Computed values

When LiTi3 (No. 123) is calculated with MACE-MPA-0 (machine-learned potential) (remark: without LO-TO splitting), the top optical phonon is 339 cm-1.
When ZnHgSeS (No. 9) (+1.2% axial strain in the [010] direction) is calculated with Stillinger-Weber (force field) (remark: without LO-TO splitting), the top optical phonon is 431 cm-1.
When AlGa2InAs4 (No. 156) is calculated with DFT-LDA (remark: without LO-TO splitting), the top optical phonon is 369 cm-1.
We ran MACE-MPA-0 (machine-learned potential) on Zn6ZrO8 (Fm-3m) (remark: without LO-TO splitting) and found that its top optical phonon is 605 cm-1.
We ran DFT (PBEsol) on Cu3Mg2Sb (No. 166) (remark: without LO-TO splitting) and found that its top optical phonon is 276 cm-1.
When PtLaI (No. 164) (biaxial ε_∥ = +0.75%, (0001) plane) is calculated with r²SCAN+D3(BJ) (remark: without LO-TO splitting), the top optical phonon is 167 cm-1.
When CaAuAs (P-6m2) (+4.5% uniaxial strain along [1-100]) is calculated with PET-MAD-S 1.6 (machine-learned potential) (remark: without LO-TO splitting), the top optical phonon is 158 cm-1.
When chalcopyrite ZnSiSb2 (biaxial ε_∥ = +0.5%, (100) plane) is calculated with SevenNet-0+D3(BJ) (machine-learned potential) (remark: without LO-TO splitting), the top optical phonon is 321 cm-1.
When L12 GaFe3 (biaxial ε_∥ = -2%, (001) plane) is calculated with HSE06 hybrid DFT (remark: without LO-TO splitting), the top optical phonon is 281 cm-1.
We ran DFT (PBEsol) on Na3As-type tripotassium arsenide (remark: without LO-TO splitting) and found that its top optical phonon is 140 cm-1.
When SnZnCs2Te4 (No. 121) is calculated with vdW-DF-C09 (remark: without LO-TO splitting), the top optical phonon is 200 cm-1.
We ran DFT (PBEsol) on Mg4S2SeTe (No. 8) (remark: without LO-TO splitting) and found that its top optical phonon is 327 cm-1.